{"compound": "hydroxyl-terminated wurtzite ZnO(0001) with bridging OH at a surface density of 5.6 nm⁻²", "system": "surface Zn atom (bonded to 4 O; 1.3 Å below the adsorbate-free surface's top heavy atom) beside the adsorbed product of the step O-H* + Sn(OMe)4 → O-Sn(OMe)3* + MeOH, adsorbed at an areal density of 0.92/nm²", "method": "PBEsol ΔSCF on r2SCAN+rVV10 geometries", "remark": "its lab check passed, but had no case like this; the slab has an unscreened polarization field; the slab's own field lowers the top's lines by roughly 0.2 eV against the substrate's; the product may have lower forms", "Zn 2p3/2 BE shift from the substrate signal [eV]": 0.57}
{"compound": "pristine ruthenium (0001) substrate", "system": "Zn atom (bonded to 2 C, and to 2 Ru of the surface) of intact adsorbed ZnMe2, adsorbed at an areal density of 0.99/nm²", "method": "RPBE ΔSCF on r2SCAN+rVV10 geometries", "remark": "not checked against measurements; at best metastable, as a reacted form is lower", "core-level Zn 2p3/2 binding-energy shift (relative to Zn bonded to 2 C in gaseous ZnMe2, after adding the adsorbate-free surface's work function) [eV]": -2.29}